Computed values

We ran r²SCAN+rVV10 on the reaction SiH4(g) → SiH3* + H* (dissociative adsorption; SiH3 goes to the As atom and H to the Ga atom) at two bonded surface atoms (bare Ga and bare As) on clean (110)-oriented GaAs surface (A = 1.35 nm² per surface cell) and found that its Si–As distance for the bond formed in the reaction, in the product is 2.34 angstrom and its H–Ga distance for the bond formed in the reaction, in the product is 1.55 angstrom.